Computed values

formula; symmetry; case; method; remark; highest optical phonon frequency at Γ [cm^-1]
ScZnAlO4; R3m, no. 160; +2% biaxial strain parallel to (0001), zero out-of-plane strain; GGA-PBEsol; without LO-TO splitting; 671
LiZrNbAu; Pmm2, no. 25; -; SevenNet-l3i5 (machine-learned potential); without LO-TO splitting; 425
ScInN2; P4/mmm, no. 123; -; PET-OMat-S (machine-learned potential); without LO-TO splitting; 499
1T-hafnium diselenide; -; +1.5% biaxial strain parallel to (0001); PBE+D3(BJ); without LO-TO splitting; 213